{"compound": "AgGaS2", "space_group": "P63/mmc", "lab value": "AgGaS2 (chalcopyrite, I-42d): band gap = 2.75 eV", "method": "DFT-HSE06", "calculated band gap [eV]": 0.83}
{"compound": "LiAlSnSe4", "space_group": "I-4", "method": "HSEsol", "calculated band gap [eV]": 2.58}
{"compound": "PdGaS3", "space_group": "P42/m", "method": "r²SCAN+rVV10", "calculated band gap [eV]": 1.77}
{"compound": "MgCrSi", "space_group": "P4/nmm", "method": "DFT-r2SCAN", "calculated band gap [eV]": 0.00}
{"compound": "Ru4GeAs3", "space_group": "R3", "method": "DFT-r2SCAN", "calculated band gap [eV]": 0.00}
{"compound": "ZrSi3", "space_group": "Pmma", "system": "without spin polarization", "method": "DFT-r2SCAN", "calculated band gap [eV]": 0.00}
{"compound": "GeSeS", "space_group": "Cc", "method": "r²SCAN+rVV10", "calculated band gap [eV]": 2.11}
{"compound": "D023 Pd3Tl", "method": "DFT-r2SCAN", "calculated band gap [eV]": 0.00}
{"compound": "BaIrP", "space_group": "P2_13", "method": "DFT-HSE06", "calculated band gap [eV]": 0.00}
{"compound": "NaAlGe3O8", "space_group": "R-3m", "method": "DFT-HSE06", "calculated band gap [eV]": 4.66}
{"compound": "Zn3SnO5", "space_group": "Pbcm", "method": "r²SCAN+rVV10", "calculated band gap [eV]": 1.04}
{"compound": "Ni2AlZr2N5", "space_group": "Pc", "method": "DFT-r2SCAN", "calculated band gap [eV]": 0.26}
{"compound": "V4MnNiIrSn", "space_group": "Pmmm", "method": "DFT-r2SCAN", "calculated band gap [eV]": 0.00}
{"compound": "LaHfO", "space_group": "P-3", "method": "DFT-r2SCAN", "calculated band gap [eV]": 0.00}
{"compound": "Ta5Ge", "space_group": "P2_1/m", "method": "DFT-r2SCAN", "calculated band gap [eV]": 0.00}
{"compound": "Mg3Ni2Fe7O15F", "space_group": "R3m", "method": "DFT-HSE06", "calculated band gap [eV]": 2.65}
{"compound": "TiTa3C", "space_group": "P2_1/m", "method": "DFT-r2SCAN", "calculated band gap [eV]": 0.00}
{"compound": "Rh4O3", "space_group": "R32", "system": "no spin", "method": "DFT-r2SCAN", "calculated band gap [eV]": 0.00}
{"compound": "Bi2SnO4", "space_group": "P1", "method": "r²SCAN+rVV10", "calculated band gap [eV]": 0.33}
{"compound": "GeTeS4", "space_group": "P1", "method": "r²SCAN+rVV10", "calculated band gap [eV]": 0.00}
{"compound": "NaPdZn", "space_group": "P4_122", "method": "DFT-r2SCAN", "calculated band gap [eV]": 0.00}
{"compound": "Ag2HfIrO5", "space_group": "C2/m", "method": "DFT-r2SCAN", "calculated band gap [eV]": 0.45}
{"compound": "ScAlZrO5", "space_group": "P-1", "system": "no spin", "method": "r²SCAN+U", "calculated band gap [eV]": 4.28}
{"compound": "CaMnTiN3", "space_group": "C2/m", "method": "DFT-r2SCAN", "calculated band gap [eV]": 0.71}